DFT results

When In₂SeS (P6̄m2, no. 187) is calculated with MACE-MPA-0+D3(BJ) (machine-learned potential) (remark: without LO-TO splitting), the highest Γ-point phonon frequency is 290 1/cm. When Sn₅ZnP₂BiAs (Amm2, no. 38) is calculated with PET-MAD-S 1.6 (machine-learned potential) (remark: without LO-TO splitting), the highest Γ-point phonon frequency is 393 1/cm. We ran MACE-MPA-0 (machine-learned potential) on AuPdGa₂ (Fm3̄m, no. 225) (remark: without LO-TO splitting) and found that its highest Γ-point phonon frequency is 133 1/cm. When BaPbO₃ (Imma, no. 74) (-0.5% uniaxial strain along [100]) is calculated with PET-OMAD-S (machine-learned potential) (remark: without LO-TO splitting), the highest Γ-point phonon frequency is 578 1/cm.